crystal & symmetry & method & result \\
\hline
monoclinic Pa2PBr2 & C2/m & r²SCAN+rVV10 & states at Fermi level with spin-orbit coupling 0.69 per eV per atom \\
monoclinic Y6AlTe5 & C2/m & r²SCAN+rVV10 & states at Fermi level with spin-orbit coupling 0.44 per eV per atom \\
monoclinic Ni2Pd2Pt5 & C2/m & r2SCAN & states at Fermi level with spin-orbit coupling 0.94 per eV per atom \\
WNi2Pd5 & Pbam & r2SCAN & states at Fermi level with spin-orbit coupling 0.58 per eV per atom \\
hexagonal Y2Ir3Si & P63/mmc & r2SCAN & states at Fermi level with spin-orbit coupling 0.59 per eV per atom; cohesive energy with spin-orbit coupling 6.32 eV/atom \\
Ca2Pt4AgSn3 & P-4m2 & r2SCAN & states at Fermi level with spin-orbit coupling 0.54 per eV per atom \\
Mn6CoIr & Amm2 & r2SCAN & states at Fermi level with spin-orbit coupling 0.45 per eV per atom; cohesive energy with spin-orbit coupling 4.02 eV/atom \\
monoclinic Ti4W2C3P3 & C2/c & r2SCAN & states at Fermi level with spin-orbit coupling 0.32 per eV per atom; cohesive energy with spin-orbit coupling 6.45 eV/atom \\
tetragonal La2Ga2Sn & P4/mbm & r2SCAN & states at Fermi level with spin-orbit coupling 0.39 per eV per atom \\
orthorhombic Cu2AuSi & Pnma & r2SCAN & states at Fermi level with spin-orbit coupling 0.35 per eV per atom \\
orthorhombic MgPd3Au4 & C222 & r2SCAN & states at Fermi level with spin-orbit coupling 0.36 per eV per atom \\
monoclinic BaPtAuSb2 & P21/m & r²SCAN+rVV10 & states at Fermi level with spin-orbit coupling 0.29 per eV per atom \\
orthorhombic Sc3IrGa2AlGe2 & Amm2 & r2SCAN & states at Fermi level with spin-orbit coupling 0.26 per eV per atom \\
Hf4NiRu3 & Pmmm & r2SCAN & states at Fermi level with spin-orbit coupling 0.29 per eV per atom; cohesive energy with spin-orbit coupling 6.60 eV/atom \\
rhombohedral Y2SnI2 & R-3m & r²SCAN+rVV10 & states at Fermi level with spin-orbit coupling 0.03 per eV per atom \\
tetragonal Ag6AuIn & P4/mmm & r2SCAN & states at Fermi level with spin-orbit coupling 0.27 per eV per atom \\